According to rev-vdW-DF2, AlAuH$_4$ [Cmmm] (same cell size and shape as AuGaH$_4$) has a density of states within about 0.2 eV of the Fermi level of 0.011 states/eV per atom. According to GGA-PBE, NdFeAuSi3 [P-6m2] has a density of states within about 0.2 eV of the Fermi level of 1.347 states/eV per atom, a spin polarisation near the Fermi level of 66.79 % and a largest spin moment on one atom of 3.065 μB. According to AM05, CaAl2 [I4/mmm] (on the lattice of CaCd2) (remark: doubtful) has a density of states within about 0.2 eV of the Fermi level of 0.443 states/eV per atom. At the LDA level, ε-ZrH2 [I4/mmm] (at 12 GPa) shows a density of states within about 0.2 eV of the Fermi level of 0.154 states/eV per atom, a Drude plasma energy (mean over directions) of 4.091 eV, a Drude plasma energy (in the basal plane) of 4.013 eV, a Drude plasma energy (along c) of 4.243 eV, a resistivity times mean free path, ρλ (mean over directions) of 18.61 10⁻¹⁶ Ω m² and a resistivity times mean free path, ρλ (in the basal plane) of 19.34 10⁻¹⁶ Ω m². At the GGA-PBE level, Co$_2$GePt$_2$Si$_3$ [Pm] shows a density of states within about 0.2 eV of the Fermi level of 0.229 states/eV per atom. According to r²SCAN, ClNiPZn [I$\bar{4}$m2] has a density of states within about 0.2 eV of the Fermi level of 0.542 states/eV per atom. At the GGA-PBEsol level, cubic SrRuO3 [Pm-3m] (at 6 GPa) (remark: not the ground state) shows a density of states within about 0.2 eV of the Fermi level of 0.643 states/eV per atom, a spin polarisation near the Fermi level of 9.20 % and a largest spin moment on one atom of 0.809 μB. Experimentally, SrRuO3 (perovskite, Pnma) at ambient pressure has an ordered moment of 1.4 μB (for Ru, neutron diffraction). At the GGA-PBE level, layered perovskite Sr2RuO4 [I4/mmm] (+1.5% shear strain between [100] and [001]) shows a density of states within about 0.2 eV of the Fermi level of 0.508 states/eV per atom, a spin polarisation near the Fermi level of 9.52 %, a largest spin moment on one atom of 0.192 μB, an energy relative to the unstrained cell of 0.606 meV/atom and a shear stress of 0.926 GPa. According to r2SCAN+rVV10, ordered PtS$_{0.5}$Se$_{0.5}$ [P$\bar{6}$m2] (same cell size and shape as Ni$_2$SSe) has a density of states within about 0.2 eV of the Fermi level of 0.401 states/eV per atom. At the GGA-PBEsol level, PbPt$_6$Sb [P4/mmm] (uniaxially strained by +0.75% along [110]) (remark: doubtful) shows a density of states within about 0.2 eV of the Fermi level of 0.579 states/eV per atom. At the r²SCAN level, BiC$_2$GaTi$_4$ [P$\bar{6}$m2] (uniaxially strained by -0.75% along [0001]) shows a density of states within about 0.2 eV of the Fermi level of 0.442 states/eV per atom. According to LDA, AgF$_3$Rb [Pm$\bar{3}$m] has a density of states within about 0.2 eV of the Fermi level of 0.257 states/eV per atom, a shear modulus (Hill average) of 21.98 GPa, a Young's modulus (Hill average) of 60.52 GPa, an elastic constant C11 of 131.6 GPa, an elastic constant C12 of 57.06 GPa and an elastic constant C44 of 15.20 GPa. At the WC level, L11 CuNi (-1% biaxial strain parallel to (0001)) (remark: doubtful) shows a density of states within about 0.2 eV of the Fermi level of 0.816 states/eV per atom. According to WC, B$_2$MoTa [R$\bar{3}$m] has a density of states within about 0.2 eV of the Fermi level of 0.327 states/eV per atom and a mean Fermi velocity of 5.234 10⁵ m/s. According to GGA-PBE, BiFeO$_3$ [R3c] (remark: not the ground state) has a density of states within about 0.2 eV of the Fermi level of 0.535 states/eV per atom, a spin polarisation near the Fermi level of -55.67 % and a largest spin moment on one atom of 3.435 μB. When it is measured, the ordered moment is 3.75 μB (R3c, for Fe). According to r²SCAN, TiMoN2 [P63/mmc] (+2% biaxial strain in the (0001) plane, other dimensions held) has a density of states within about 0.2 eV of the Fermi level of 0.610 states/eV per atom. At the GGA-PBEsol level, AsBrNaY [P4/mmm] (-2% biaxial strain parallel to (001)) (remark: doubtful) shows a density of states within about 0.2 eV of the Fermi level of 0.034 states/eV per atom. According to PBEsol+D3(BJ), Cd [Fm$\bar{3}$m] (pressurized to 8 GPa) has a density of states within about 0.2 eV of the Fermi level of 0.342 states/eV per atom, a shear modulus (Hill average) of 11.30 GPa, a Young's modulus (Hill average) of 32.85 GPa, an elastic constant C11 of 159.1 GPa, an elastic constant C12 of 97.82 GPa and an elastic constant C44 of 4.91 GPa. Measurements on Cd (P63/mmc) at ambient pressure find a shear modulus of 24 GPa (polycrystal, cast block, average over directions, torsion). Measurements on Cd (hcp, P63/mmc) at ambient pressure find a Young's modulus of 51 GPa (polycrystal). According to r²SCAN, Ru2Ge [P63/mmc] (at 4.5 GPa) has a density of states within about 0.2 eV of the Fermi level of 0.923 states/eV per atom, a spin polarisation near the Fermi level of -50.29 % and a largest spin moment on one atom of 1.108 μB. According to r²SCAN, Ni4GeSn [P-6m2] has a density of states within about 0.2 eV of the Fermi level of 0.593 states/eV per atom. At the TPSS level, MnPt$_3$ [Pm$\bar{3}$m] (same cell size and shape as MnNi$_3$) shows a density of states within about 0.2 eV of the Fermi level of 0.735 states/eV per atom, a spin polarisation near the Fermi level of 42.17 % and a largest spin moment on one atom of 3.136 μB. Experiment gives unstrained MnPt3 (Cu3Au type, Pm-3m) an ordered moment of 3.6 μB (for Mn, 77 K, neutron diffraction and magnetization). According to GGA-PBEsol, AuNiPdSn [P3m1] (remark: doubtful) has a density of states within about 0.2 eV of the Fermi level of 0.587 states/eV per atom. At the r²SCAN level, Co4Al3Fe [Im-3m] shows a density of states within about 0.2 eV of the Fermi level of 0.355 states/eV per atom, a spin polarisation near the Fermi level of 78.65 % and a largest spin moment on one atom of 2.854 μB. At the LAK level, ordered Zr$_{0.2}$Ti$_{0.8}$N [R$\bar{3}$m] shows a density of states within about 0.2 eV of the Fermi level of 0.420 states/eV per atom.